Simulation summary

formula; system; theory; remark; result
wurtzite-type BeO with magnesium substituted on 8.33% of the cation sites; stress-free, Be44Mg4O48 SQS supercell, one configuration; r2SCAN+rVV10; -; "volume per cation site 14.35 Å³; c/a ratio 1.610; mean internal parameter u 0.3799"
a-InGaZnO4 obtained at a quenching rate of 270 K ps⁻¹; "Ga atom (bonded to 4 O; 3.75 Å from the defect) at an O vacancy (charge +2; the missing O was bonded to 1 Ga and 2 Zn; nearest metals Ga at 2.0 Å, Ga at 3.0 Å, Zn at 3.0 Å, Zn at 3.0 Å and Ga at 3.1 Å)"; HSE06 on r2SCAN geometries; "such values missed their lab check; a learned potential made the glass; includes a lasting rearrangement of the glass; the sign means little, as η is near 1"; quadrupole coupling C_Q of ⁷¹Ga 14.2 MHz